| formula | space group | method | magnetic moment per atom [μ_B/atom] |
|---|---|---|---|
| tetragonal B2 Ce2 Ir1 Rh5 | I4/mmm | r2SCAN meta-GGA | 0.02 |
| orthorhombic Cl5 Cr1 Ti1 | Immm | r2SCAN+rVV10 | 0.71 |
| tetragonal Co1 Nb1 Ru3 Ti3 | P4mm | r2SCAN meta-GGA | 0.23 |
| orthorhombic Mn1 Rh2 Ti1 | Pmmm | GGA-PBEsol | 0.00 |